compound & case & method & remark & result \\
\hline
surface-hydroxylated anatase TiO2(001) (4.7 OH_t/nm²) & C atom (in C6H16N2Ti; bonded to 3 H and N; 2.2 Å above the adsorbate-free surface's top heavy atom) of the adsorbed product of the step O-H* + O-Ti(NEtMe)3* → (O)2Ti(NEtMe)2* + HNEtMe (earlier: Ti(NEtMe)4 binds at O-H and loses NEtMe as HNEtMe), coverage 0.78 per nm² & r2SCAN ΔSCF on r2SCAN+rVV10 geometries & its lab check passed, but had no case like this; the real surface's full reconstruction is left out; the product may have lower forms & C 1s binding energy (referenced to the vacuum level of the adsorbate-free surface, calibrated to one measured line) 290.53 eV \\
calcium-doped Hf0.25Zr0.75O2, monoclinic P21/c polymorph, 6.25% cation-site substitution, 3.12% of O sites vacant as compensation & stress-free, one quasi-random Zr23Hf7Ca2O62 cell & r2SCAN & not checked against measurements & average high-frequency dielectric constant ε∞ 4.65 \\